Calculated properties

a mean-field microkinetic model on optB88-vdW//rev-vdW-DF2 (worse than guessing on published processes) run on thermal ALD of Rh on Rh(100) from Rh(C2H4)2Cp, then O3, doses: 10 Pa for 2 s then 100 Pa for 10 s, with 5 s purges (remark: this model missed its lab check; the precursor already loosens a ligand as it lands; the model has no sink for the precursor's carbon, so any that stays limits growth; no sign that the precursor is stable; saturation is unsure, as dense layers rebuild the surface) finished: upper temperature limit of the ALD window (scanned from 50 to 400 °C) = 400 °C